DFT results

Calculations on Co1 Li1 Mn2 O8 Zn2 (Cmc21) with r²SCAN+U yield a computed bandgap after full lithium extraction of 1.20 eV.